[r2SCAN] In₂SnO₅ (Cmcm): mean on site force constant (In) = 272 N/m, mean on site force constant (Sn) = 410 N/m, mean on site force constant (O) = 212 N/m
[r²SCAN+U and HSE06] betaI-lithium cobalt silicate: strongest infrared line = 897 cm-1, strongest infrared line's intensity = 665 km/mol, total infrared intensity = 4615 km/mol, highest polar longitudinal frequency = 1013 cm-1
[HSE06] AuSiF6 (P-1): electronic permittivity = 2.37, refractive index = 1.54, birefringence = 0.151, reflectance below the gap = 0.045, electronic polarisability = 7.56 Å³ per formula unit
[r2SCAN] Ti₇NbN₈ (Fm3̄m): phonon-limited resistivity at 300 K = 27.0 μΩ cm